At the vdW-DF3-opt2 level, Eu (Im-3m) shows a cell volume per atom of 38.6 A^3/atom.

At the PBEsol level, XA-type Fe2CoSi shows a m_spin(Fe) of 2.59 μB and a m_spin(Co) of 1.04 μB.